DFT results

crystal	system	method	remark	result
In on Hf's site near the interface of amorphous HfO2 on amorphous InGa3Zn2O8	5.7 Å into the amorphous HfO2 from interface 1, at a site bonded to 7 O	HSE06	one site in one model; a metastable level; this method missed its lab check	thermodynamic transition level ε(0/-1) relative to the valence band maximum of amorphous InGa3Zn2O8 1.22 eV; depth of the (0/-1) defect level below the conduction band edge of amorphous InGa3Zn2O8 1.64 eV; thermodynamic transition level ε(0/-1) relative to the valence band maximum of amorphous HfO2 0.70 eV; depth of the (0/-1) defect level below the conduction band edge of amorphous HfO2 4.86 eV
N-decorated O vacancy near the interface of amorphous Al2O3 on amorphous InGa3Zn2O8	1.2 Å into the amorphous Al2O3 from interface 1	HISS	one site in one model; a metastable level in HSE06; the same calculation in HSE06 missed its lab check	thermodynamic transition level ε(+2/+1) relative to the valence band maximum of amorphous InGa3Zn2O8 2.04 eV